formula; space group; functional; result
ordered CeSe0.5S0.5; R-3m; r2SCAN; "first-neighbor distance r(Ce–S) 2.89 Å; first-neighbor distance r(Ce–Se) 3.03 Å"
Ba8PdAu4; R-3m; r2SCAN; "first-neighbor distance r(Ba–Au) 3.24 Å; first-neighbor distance r(Ba–Pd) 3.24 Å"
LaAlBi2; P6/mmm; r2SCAN+rVV10; "distance between nearest aluminum atoms 2.55 Å; first-neighbor distance r(Al–Bi) 2.91 Å; distance between nearest bismuth atoms 3.23 Å; first-neighbor distance r(La–Bi) 3.34 Å"
La2O; P4/mmm; r2SCAN; first-neighbor distance r(La–O) 2.56 Å